Task: estimate the r²SCAN result for Al_Hf–Ga_Hf in ordered Hf0.5Zr0.5O2 (Pc) (polar orthorhombic phase, alternating Hf/Zr (001) layers, charge state -2) (remark: such values missed their lab check).
Answer: initial-state O 1s binding-energy shift from the perfect crystal (one atom 1.0 Å from the defect's centre) -0.46 eV, initial-state O 1s binding-energy shift from the perfect crystal (one atom 1.7 Å from the defect's centre) -1.13 eV, initial-state O 1s binding-energy shift from the perfect crystal (one atom 2.4 Å from the defect's centre, the lower in value of 2 sorts there) -0.53 eV, initial-state O 1s binding-energy shift from the perfect crystal (one atom 2.4 Å from the defect's centre, the higher in value of 2 sorts there) -0.36 eV, initial-state O 1s binding-energy shift from the perfect crystal (one atom 2.8 Å from the defect's centre) -0.45 eV and initial-state O 1s binding-energy shift from the perfect crystal (one atom 2.9 Å from the defect's centre, the 3rd highest in value of 3 sorts there) -0.53 eV

Task: estimate the r²SCAN result for Hf_Zr–H_i in monoclinic zirconia (charge state +1) (remark: such values missed their lab check).
Answer: initial-state O 1s binding-energy shift from the perfect crystal (one atom 5.3 Å from the defect's centre) 0.31 eV

Task: estimate the r²SCAN result for Al_Sc–H_i in cubic scandium oxide (Ia-3) (+1 charge state, on the 6-fold coordinated Sc site (Sc–O = 2.12 Å)) (remark: such values missed their lab check).
Answer: initial-state O 1s binding-energy shift from the perfect crystal (one atom 1.1 Å from the defect's centre) 1.69 eV, initial-state O 1s binding-energy shift from the perfect crystal (one atom 1.8 Å from the defect's centre) 0.13 eV, initial-state O 1s binding-energy shift from the perfect crystal (one atom 2.1 Å from the defect's centre) 0.09 eV, initial-state O 1s binding-energy shift from the perfect crystal (one atom 2.4 Å from the defect's centre) 0.07 eV, initial-state O 1s binding-energy shift from the perfect crystal (one atom 2.6 Å from the defect's centre) 0.19 eV and initial-state O 1s binding-energy shift from the perfect crystal (one atom 2.8 Å from the defect's centre) 0.51 eV

Task: estimate the r²SCAN result for N on O's site next to Si on Al's site in alpha-Al2O3 (R-3c) (charge -2) (remark: such values missed their lab check).
Answer: initial-state O 1s binding-energy shift from the perfect crystal (mean over 2 atoms 2.0 Å from the defect's centre) 0.00 eV, initial-state O 1s binding-energy shift from the perfect crystal (one atom 2.6 Å from the defect's centre, the lower in value of 2 sorts there) -2.01 eV, initial-state O 1s binding-energy shift from the perfect crystal (one atom 2.6 Å from the defect's centre, the higher in value of 2 sorts there) -1.92 eV, initial-state O 1s binding-energy shift from the perfect crystal (mean over 2 atoms 2.9 Å from the defect's centre, the lower in value of 2 sorts there) -1.12 eV, initial-state O 1s binding-energy shift from the perfect crystal (one atom 2.9 Å from the defect's centre, the higher in value of 2 sorts there) -0.92 eV and initial-state O 1s binding-energy shift from the perfect crystal (one atom 3.0 Å from the defect's centre) -1.82 eV

Q: What does r²SCAN give for Si on In's site next to Ti on In's site in bixbyite In2O3 (Ia-3) (charge +2, on the In site with 6 O at 2.13 to 2.23 Å) (remark: such values missed their lab check)?
A: The initial-state O 1s binding-energy shift from the perfect crystal (one atom 1.1 Å from the defect's centre) is 0.94 eV, the initial-state O 1s binding-energy shift from the perfect crystal (one atom 1.6 Å from the defect's centre) is 0.59 eV, the initial-state O 1s binding-energy shift from the perfect crystal (one atom 2.3 Å from the defect's centre) is 0.84 eV, the initial-state O 1s binding-energy shift from the perfect crystal (one atom 2.5 Å from the defect's centre) is 0.82 eV, the initial-state O 1s binding-energy shift from the perfect crystal (one atom 2.7 Å from the defect's centre) is 0.87 eV and the initial-state O 1s binding-energy shift from the perfect crystal (one atom 2.8 Å from the defect's centre) is 0.77 eV.

Task: estimate the r²SCAN result for N_O–V_O in α-tin monoxide (charge state +1) (remark: such values missed their lab check).
Answer: initial-state O 1s binding-energy shift from the perfect crystal (one atom 4.9 Å from the defect's centre, the lower in value of 2 sorts there) 0.06 eV and initial-state O 1s binding-energy shift from the perfect crystal (one atom 4.9 Å from the defect's centre, the higher in value of 2 sorts there) 0.43 eV

Task: estimate the r²SCAN result for a Pt_Ti center in rutile titanium dioxide (P4_2/mnm) (charge state 0) (remark: such values missed their lab check).
Answer: initial-state O 1s binding-energy shift from the perfect crystal (mean over 6 atoms 2.0 Å from the defect's centre) 0.41 eV, initial-state O 1s binding-energy shift from the perfect crystal (mean over 4 atoms 3.5 Å from the defect's centre) -0.02 eV and initial-state O 1s binding-energy shift from the perfect crystal (mean over 3 atoms 3.6 Å from the defect's centre) -0.03 eV